Simulation summary

| crystal | symmetry | case | theory | remark | result |
|---|---|---|---|---|---|
| sapphire (Al₂O₃) | - | V_Al, charge -1, spin 1, about C1 symmetry, nucleus: Al with 6 O at 1.76 to 2.08 Å, 1.94 Å from the atom with the most spin, mean of 2 alike | DFT-HSE06 | - | quadrupole coupling eQVzz/h of ²⁷Al -5.88 MHz; field-gradient asymmetry η 0.40; net spin on the atom (in its Voronoi cell) -0.006 electrons; net s spin on the atom (in its PAW sphere) -0.002 electrons; net p spin on the atom (in its PAW sphere) -0.003 electrons; net d spin on the atom (in its PAW sphere) -0.001 electrons |
| wurtzite AlN | P6₃mc, no. 186 | Al_N, charge +3, spin 1/2, about C1 symmetry, nucleus: Al with 4 N at 1.87 to 1.91 Å, 4.68 Å from the atom with the most spin | DD-PBE0 on HSE06 geometries | this charge is never the stable one | quadrupole coupling eQVzz/h of ²⁷Al -3.69 MHz; net spin on the atom (in its Voronoi cell) 0.010 electrons |